First-principles data

| Compound | System | Functional | Remark | Harmonic wave number of the lowest-energy mode in the band [1/cm] | ν̃_harm of the band's highest-wavenumber component [1/cm] | ω_harm for an E-field along the surface normal [1/cm] | Infrared absorption wavenumber (harmonic approx., in-plane field) [1/cm] |
|---|---|---|---|---|---|---|---|
| (101) surface of α-cristobalite SiO₂ with 4.9 Q³ silanols/nm² | band of the Si-O stretch of OH bonded to Si (mixed with the motion of the slab's own bonds; 2 modes per cell) at the reacting site before the step O-HfBr3* + H → O-HfBr2* + HBr (earlier: HfBr4 binds at O-H and loses Br as HBr), 1.6 nm² cell | r2SCAN+rVV10 | such values missed their lab check in r2SCAN+rVV10 | 930 | 962 | 945 | 955 |